Crystal, Space group, Method, Result
CoCa₄O₅, R-3m, r2SCAN+U+rVV10, V/N 12.7 Å3/atom
V₂LaNaO₆, P4mm, r2SCAN+U, V/N 11.2 Å3/atom
AuTl₃TeO₅, P-1, r2SCAN+rVV10, volumetric mass density 9.88 g/cm^3; atomization energy per atom 3.62 eV per atom
EuOHCl, P6₃mc, r2SCAN+rVV10, V/N 17.6 Å3/atom
AuSeBr, P2₁/m, HSE06+D3, magnetization M 0.00 μB per atom
Au₄UBaSi₄, P4/mmm, PBE, E_form -0.34 eV per atom
gadolinium oxycyanamide (Gd₂O₂(CN₂)), P-3m1, PBE, maximum local moment m_max 6.79 μB; volume magnetization μ0M 0.00 T; ferromagnetic stabilization energy relative to the lowest competing magnetic order -6 meV per magnetic atom
Ir₅V₃, Cmmm, PBE, volumetric mass density 16.50 g/cm^3; E_compound − E_competing phases 42 meV/atom; atomization energy per atom 7.08 eV per atom; DOS at EF 1.04 per eV per atom